Simulation summary

formula & space group & method & remark & result \\
\hline
Zn2TeSe & Cm & r2SCAN+rVV10 and r2SCAN & signs depend on the cell's orientation & piezoelectric strain coefficient d$_{11}$ -0.1 pC/N; piezoelectric strain coefficient d$_{12}$ 0.1 pC/N; piezoelectric strain coefficient d$_{13}$ 0.2 pC/N; piezoelectric strain coefficient d$_{15}$ -0.1 pC/N; piezoelectric strain coefficient d$_{24}$ 0.4 pC/N; piezoelectric strain coefficient d$_{26}$ 0.3 pC/N \\
Na$_{2}$ZnSi$_{3}$O$_{8}$ & P2$_{1}$ & DFT-r2SCAN & signs depend on the cell's orientation & piezoelectric strain coefficient d$_{34}$ 1.9 pC/N; piezoelectric strain coefficient d$_{36}$ 1.7 pC/N \\